Within rev-vdW-DF2, CHCC(CH)CHC_ads on ruthenium (10-15) (remark: this method missed its lab check) is found to have a ΔE<sub>f</sub> [CH<sub>4</sub>(g)/H<sub>2</sub>(g) reference] of 5.77 eV. Within DD-PBE0, the O-site F dopant in low-density a-InGaZnO<sub>4</sub> (5.53 g/cc) (at an O site originally bonded to Ga at 1.83 Å, Zn at 1.98 Å, In at 2.16 Å, Zn at 2.49 Å, Fermi level at the conduction band minimum, against ½F2 and ½O2) (remark: a learned potential made the glass; not checked against measurements; one site in one model) is found to have a defect formation energy E^f[X^q] for q = +1 of -0.09 eV and a defect formation energy E^f[X^q] for q = -1 of 0.39 eV. CH<sub>2</sub>C(O)O_ads on molybdenum (110) was studied in r²SCAN+rVV10//rev-vdW-DF2 (remark: the same calculation in rev-vdW-DF2 missed its lab check), where its E<sub>f</sub> [CH<sub>4</sub>(g)/H<sub>2</sub>O(g)/H<sub>2</sub>(g) reference] equals 0.75 eV.